Simulation summary

HgI4 in C222 was studied in r2SCAN+rVV10, where its magnetic moment equals 0.00 Bohr magnetons per atom.
Within PBEsol, NiAs-type RhTe is found to have a magnetic moment of 0.00 Bohr magnetons per atom.
CuTh2N3 in Immm was studied in r2SCAN+rVV10, where its magnetic moment equals 0.00 Bohr magnetons per atom.
Within r2SCAN+rVV10, Hg2InNbS2 in P-6m2 is found to have a magnetic moment of 0.00 Bohr magnetons per atom.
Mg2MnAs2 in P-3m1 was studied in r2SCAN+rVV10, where its magnetic moment equals 0.00 Bohr magnetons per atom.
Within r2SCAN, K2PtS2 in Immm is found to have a magnetic moment of 0.00 Bohr magnetons per atom.
Na2CaOsH6 in R-3 was studied in r2SCAN, where its magnetic moment equals 0.00 Bohr magnetons per atom.
Ba3TcN3 in P6_3/m was studied in r2SCAN+rVV10, where its magnetic moment equals 0.00 Bohr magnetons per atom.
TlCuTe2 in P4/nmm was studied in r2SCAN+rVV10, where its magnetic moment equals 0.00 Bohr magnetons per atom.
RbCdSb in Pnma was studied in HSE06+D3, where its magnetic moment equals 0.00 Bohr magnetons per atom.
KBa2NH2 in P-3m1 was studied in r2SCAN+D3, where its magnetic moment equals 0.00 Bohr magnetons per atom.
NaZn4N3 in P-3m1 was studied in r2SCAN, where its magnetic moment equals 0.00 Bohr magnetons per atom.
KTaN2 in I-42d was studied in HSE06, where its magnetic moment equals 0.00 Bohr magnetons per atom.
Within rev-vdW-DF2, NaAsS2 in Cc is found to have a magnetic moment of 0.00 Bohr magnetons per atom.
Within r2SCAN, ε-TiH2 in I4/mmm is found to have a magnetic moment of 0.00 Bohr magnetons per atom.
Within r2SCAN, Y4Al2Te in I-42d is found to have a magnetic moment of 0.00 Bohr magnetons per atom.